First-principles data

| Compound | Space group | System | Theory | Total spin population on the Ca atoms [electrons] | Total spin population on the Hf atoms [electrons] | Total spin population on the N atoms [electrons] | Total spin population on the O atoms [electrons] |
|---|---|---|---|---|---|---|---|
| monoclinic HfO2 | P21/c | Ca on Hf's site next to N on O's site, charge -2, spin 1/2, on the O site with 4 Hf at a mean 2.20 Å, about C1 symmetry | DD-PBE0 on HSE06 geometries | 0.03 | -0.01 | 0.83 | 0.15 |